YNi2Zn10 (space group Fmmm) / r2SCAN meta-GGA / average QTAIM charge of Y 1.66 e / average QTAIM charge of Ni -0.40 e / average QTAIM charge of Zn -0.09 e
tetragonal TiPt2Zn (space group I4/mmm, tetragonal) / r2SCAN meta-GGA / average QTAIM charge of Ti 1.60 e / average QTAIM charge of Pt -1.00 e / average QTAIM charge of Zn 0.41 e
tetragonal MgPd2In2 (space group P4/mbm, tetragonal) / r2SCAN meta-GGA / average QTAIM charge of Mg 1.53 e / average QTAIM charge of Pd -1.08 e / average QTAIM charge of In 0.32 e
Hf3Ru2Cu (space group P4/mmm) / r2SCAN meta-GGA / average QTAIM charge of Hf 1.51 e / average QTAIM charge of Ru -1.65 e / average QTAIM charge of Cu -1.22 e
Sr2CaRh4Sn3 (space group P-4m2) / r2SCAN meta-GGA / average QTAIM charge of Sr 1.41 e / average QTAIM charge of Ca 1.25 e / average QTAIM charge of Rh -1.04 e / average QTAIM charge of Sn 0.03 e
orthorhombic Sc3IrZn2 (space group Cmmm, orthorhombic) / r2SCAN meta-GGA / average QTAIM charge of Sc 1.52 e / average QTAIM charge of Ir -2.26 e / average QTAIM charge of Zn -1.15 e
Y6CoRh5 (space group Cmmm) / r2SCAN meta-GGA / average QTAIM charge of Y 1.59 e / average QTAIM charge of Co -1.11 e / average QTAIM charge of Rh -1.68 e
tetragonal Y5Ni2Cu (space group I4/mcm, tetragonal) / r2SCAN meta-GGA / average QTAIM charge of Y 1.25 e / average QTAIM charge of Ni -2.05 e / average QTAIM charge of Cu -2.13 e